- ordered In0.5Ga0.5Se, sheet, in-plane εxx = εyy = +1.5%: PBEsol lowest optical phonon at the zone centre (negative if imaginary) 44.32 cm⁻¹
- ordered Mg0.2Cd0.8S (I-4m2): PET-OMat-S (machine-learned potential) lowest optical phonon at the zone centre (negative if imaginary) 43.45 cm⁻¹
- α-cristobalite SiO2 (P41212): r2SCAN lowest optical phonon at the zone centre (negative if imaginary) 51.24 cm⁻¹
- Ni3Sb (Pm-3m): SevenNet-0 (machine-learned potential) lowest optical phonon at the zone centre (negative if imaginary) 106.8 cm⁻¹
- ZrNbSi2 (Pmmm), at p = 10 GPa: PBE lowest optical phonon at the zone centre (negative if imaginary) 67.35 cm⁻¹
- BaSr2Zr3O9 (Cmmm): MACE-MPA-0 (machine-learned potential) lowest optical phonon at the zone centre (negative if imaginary) -106.9 cm⁻¹
- ZrTi2VC4 (Pmmm): GFN1-xTB (tight binding) lowest optical phonon at the zone centre (negative if imaginary) 193.2 cm⁻¹
- Hf2Ta3C5 (R-3m): SevenNet-l3i5 (machine-learned potential) lowest optical phonon at the zone centre (negative if imaginary) 66.94 cm⁻¹
- CuAu-I ordered In0.5Ga0.5As (P-4m2), ε_[110] = -1.5%, uniaxial: PET-MAD-S 1.6 (machine-learned potential) lowest optical phonon at the zone centre (negative if imaginary) 64.74 cm⁻¹
- K2GeF6 (P-3m1), on the lattice of K2IrF6: r2SCAN lowest optical phonon at the zone centre (negative if imaginary) 60.42 cm⁻¹
- B20 CoGe (P213), at p = 10 GPa: PBE lowest optical phonon at the zone centre (negative if imaginary) 147.3 cm⁻¹
- SiGe2C (P-4m2), uniaxially strained by +1.5% along [100], zero transverse strain: GFN1-xTB (tight binding) lowest optical phonon at the zone centre (negative if imaginary) 86.46 cm⁻¹
- LaOs4Bi12 (Im-3): PET-MAD-S 1.6 (machine-learned potential) lowest optical phonon at the zone centre (negative if imaginary) -25.27 cm⁻¹
- ordered Cd0.5Zn0.5O (P3m1), ε_[0001] = -1%, uniaxial: SevenNet-l3i5 (machine-learned potential) lowest optical phonon at the zone centre (negative if imaginary) 37.91 cm⁻¹
- 1T-TiS2, (0001) in-plane biaxial strain of +1%: GFN1-xTB (tight binding) (remark: doubtful: it relaxed to a cell whose proportions differ from the given one's by over 8%) lowest optical phonon at the zone centre (negative if imaginary) 217.8 cm⁻¹
- WSiC2 (R3m): MACE-MPA-0 (machine-learned potential) lowest optical phonon at the zone centre (negative if imaginary) 151.6 cm⁻¹